We ran r2SCAN on MoSeTe in R3m and found that its directional harmonic mean hole mass ⟨1/m_h*⟩⁻¹ is 1.058 m₀. When a 2D slab of Zr4N4Cl3Br is calculated with r²SCAN+D3(BJ)-ATM, the directional harmonic mean hole mass ⟨1/m_h*⟩⁻¹ is 0.499 m₀.